formula  symmetry  case  method  remark  formation enthalpy [eV]
ordered Mg0.5Cd0.5Te  P3m1  V_Mg⁰ defect, 36-atom supercell, elemental reference states  LDA  -  3.7
Hf3Nb2CN4  R-3m  V_N⁰ defect (next to 3 Hf and 3 Nb), 40-atom supercell, elemental reference states  r²SCAN  doubtful: it includes the strain energy of another functional's geometry  2.2